Simulation summary

formula; space group; functional; heat of formation [eV/atom]
rhombohedral CrHf3S8; R-3m; r²SCAN+rVV10; -1.5
CaPd5Si2; Immm; r²SCAN; -0.7
monoclinic K3AuBi2; C2/c; r²SCAN+rVV10; -0.4
tetragonal NiPt12Zn3; P4/mmm; r²SCAN; -0.3